Simulation summary

Within EAM (force field), Ta3WCo2 (space group Fmm2) (+1.5% biaxial strain in the (001) plane) is found to have a strain energy E_s of 6.335 meV per atom and an average in-plane normal stress (+ tensile, − compressive) of 4.343 GPa.
SiGe (space group P21) (-1% uniaxial strain along [100]) was studied in PET-MAD-S 1.6 (machine-learned potential), where its strain energy E_s equals 1.008 meV per atom and its uniaxial tensile stress (negative in compression) equals -1.637 GPa.
rhombohedral In2N7Sc3Y2 (space group #160) (ε_biax = -4.5% in the (0001) plane, all other strains zero) was studied in PET-OMat-S (machine-learned potential), where its strain energy E_s equals 78.19 meV per atom and its average in-plane normal stress (+ tensile, − compressive) equals -23.96 GPa.
tetragonal Ba2BeN2 (space group #139) (+1.5% uniaxial strain parallel to [100]) was studied in revTPSS, where its strain energy E_s equals 1.152 meV per atom and its uniaxial tensile stress (negative in compression) equals 1.236 GPa.
rhombohedral HgSe2Te3Zn4 (space group #160) (+2.4% uniaxial strain parallel to [11-20]) was studied in PET-OMat-S+D3(BJ) (machine-learned potential), where its strain energy E_s equals 2.358 meV per atom and its uniaxial tensile stress (negative in compression) equals 1.148 GPa.
L12 MnNi3 (space group #221) (+0.8% (001) biaxial strain) was studied in MEAM (force field), where its strain energy E_s equals 0.918 meV per atom and its average in-plane normal stress (+ tensile, − compressive) equals 1.611 GPa.
Within DFT (PBEsol), wurtzite indium(III) nitride (space group #186) ([1-100]–[0001] shear strain: +3%) is found to have a strain energy E_s of 2.043 meV per atom and a shearing stress (τ) of 1.428 GPa.
hexagonal-diamond germanium ([0001]–[11-20] shear strain: +4.5%) was studied in DFT (PBEsol), where its strain energy E_s equals 5.501 meV per atom and its shearing stress (τ) equals 1.701 GPa.